DFT results

Task: estimate the DFT-PBEsol result for GaInO₃ in R3c (with the lattice vectors of InAlO₃).
Answer: average nearest-neighbor distance 1.935 angstrom and average nearest-neighbor distance at the 6-coordinate Ga site 1.962 angstrom

Task: estimate the DFT-HSE06 result for TiHfPb₂O₆ in P4/mmm (remark: doubtful: the step to a band edge, which was taken from another method's bands, may not hold here).
Answer: calculated lowest direct band-gap energy E_dir 3.584 eV

Q: What does HSEsol give for La₂Cl₃I₃ in Amm2 (under uniaxial strain of +1.5% in the [100] direction, other dimensions fixed)?
A: The calculated lowest direct band-gap energy E_dir is 2.781 eV.

Q: What does TPSS give for SnCoCu₂Te₄ in C2?
A: The electronic DOS in a window of about ±0.4 eV centered on the Fermi energy is 0.356 states/eV per atom and the largest atomic spin magnetic moment is 2.015 μ_B.